Ti2AlC MAX phase in P63/mmc, Ir substituting for Al, 25% Ir / LDA / near-Fermi-level density of states (DOS, window half-width ≈ 0.4 eV) 0.491 states/eV per atom
triclinic Y2Nb2C3 in P-1, neutral C vacancy (next to 3 Nb and 3 Y), 35-atom host supercell / r2SCAN+D3(BJ)-ATM / near-Fermi-level density of states (DOS, window half-width ≈ 0.4 eV) 0.469 states/eV per atom